compound; system; theory; remark; segregation energy from the same sort of site in bulk NiAl (negative if bound) (most stable site) [eV]
Sn occupying Al sites at a symmetric tilt boundary in CsCl-type NiAl (Σ = 5, boundary plane (310), tilt axis [001]); number of solute atoms per unit GB area = 1.29 nm⁻²; r²SCAN; not checked against measurements; -0.89